| Crystal | Case | Theory | Remark | net Ir GPC at 200 °C [atoms/nm²] |
|---|---|---|---|---|
| thermal ALD of Ir on Ir(111) from Ir(C2H4)2(acac), then N2O | doses: 10 Pa for 2 s then 100 Pa for 10 s, with 5 s purges, acac: acetylacetonate | a mean-field microkinetic model on r²SCAN+rVV10//rev-vdW-DF2 (worse than guessing on published processes) | this model missed its lab check; depends on steps whose barriers are unknown; the model has no sink for the precursor's carbon, so any that stays limits growth; self-limited growth, with solid C favoured | 1.2 |